DFT results

InPtCa (space group Pnma), r2SCAN cell and atomic positions, with c > a > b by r2SCAN + spin-orbit coupling → ρλ along the a axis at constant λ 22.1 ×10⁻¹⁶ Ω m², ρ₀λ product along b (constant mean free path approximation) 12.0 ×10⁻¹⁶ Ω m², ρ₀λ product along c (constant mean free path approximation) 29.9 ×10⁻¹⁶ Ω m², resistivity × mean free path (constant MFP, based on direction-averaged conductivity) 18.5 ×10⁻¹⁶ Ω m²
InPtY (space group P-62m), crystal structure from r2SCAN by LAK → ρλ along the a axis at constant λ 21.1 ×10⁻¹⁶ Ω m², ρ₀λ product along c (constant mean free path approximation) 9.43 ×10⁻¹⁶ Ω m², resistivity × mean free path (constant MFP, based on direction-averaged conductivity) 14.9 ×10⁻¹⁶ Ω m²
marcasite-type CuSe2, after r2SCAN structural relaxation, unit cell with c < a < b by r2SCAN + spin-orbit coupling → ρλ along the a axis at constant λ 11.6 ×10⁻¹⁶ Ω m², ρ₀λ product along b (constant mean free path approximation) 16.1 ×10⁻¹⁶ Ω m², ρ₀λ product along c (constant mean free path approximation) 14.5 ×10⁻¹⁶ Ω m², resistivity × mean free path (constant MFP, based on direction-averaged conductivity) 13.8 ×10⁻¹⁶ Ω m²
BePd2 (space group I4/mmm) by DFT (r2SCAN) (remark: not checked against measurements) → ρλ along the a axis at constant λ 8.69 ×10⁻¹⁶ Ω m², ρ₀λ product along c (constant mean free path approximation) 10.0 ×10⁻¹⁶ Ω m², orientation-averaged ρ₀λ figure of merit in the constant-mean-free-path approximation 9.09 ×10⁻¹⁶ Ω m²